Simulation summary

| formula | symmetry | system | method | remark | result |
|---|---|---|---|---|---|
| C15 Ni$_2$Zr | - | neutral missing zirconium atom ($\mathrm{v_{Zr}}$), 24-atom cell, Ni-rich growth conditions | DFT (PBE) | - | formation energy -0.75 eV |
| Fe$_2$BaP$_2$(101) surface | I4/mmm | slab thickness = 10.8 Å | DFT (PBEsol) | doubtful | surface energy 1.65 J/m² |
| HgCs$_2$O$_2$(110) surface | I4/mmm | slab thickness = 6.4 Å | DFT-LDA | doubtful: it includes the strain energy of another functional's geometry | surface energy 0.21 J/m² |
| rutile VO2 | P42/mnm | Hf substituting for V, 1 in 8 | DFT (PBE) | - | density of states within about 0.4 eV of the Fermi level 0.458 states/eV per atom; spin polarisation near the Fermi level 87.79 %; net spin moment of the cell 7 μB; largest spin moment on one atom 0.921 μB |
| Al$_4$TaTi | Amm2 | germanium at the aluminum position ($\mathrm{Ge_{Al}}$) (site 3 of 4), 1/24 substitution | RPBE | doubtful: it includes the strain energy of another functional's geometry | substitution energy 0.62 eV |
| Cd$_4$MgSe$_3$Te$_2$(11$\bar{2}$0) surface | R3m | slab thickness = 8.8 Å | DFT (PBEsol) | - | electron affinity 4.08 eV |
| Al$_4$CuPt(101) surface | P4/mmm | slab thickness = 13.4 Å | r2SCAN meta-GGA | - | density of states within about 0.2 eV of the Fermi level 0.378 states/eV per atom |
| GaInSe$_2$ | Cm | freestanding sheet, 2L | HSE06@PBE | - | theoretical band gap 1.82 eV |
| O1-CoO2 | P-3m1 | sheet, 5 layers | PBE+D3(BJ) | - | work function 7.64 eV |
| Co$_2$Mo$_2$TiSi$_3$ | Cmcm | - | SevenNet-l3i5 (machine-learned potential) | - | formation energy -0.60 eV per atom |
| CdZnS2 | P3m1 | Al substituting for Zn, 1 in 9 | r2SCAN meta-GGA | - | lattice constant a 3.981 Å; lattice constant c 6.607 Å; mean distance from the doped site to its 4 nearest neighbours 2.313 Å; change in volume per atom 1.149 % |
| NbTaN | P31m | - | MACE-MPA-0 (machine-learned potential) | - | elastic constant C44 96.48 GPa; Poisson's ratio (Hill average) 0.342; longitudinal speed of sound in a polycrystal 5.937 km/s; transverse speed of sound in a polycrystal 2.912 km/s; elastic Debye temperature 407.2 K |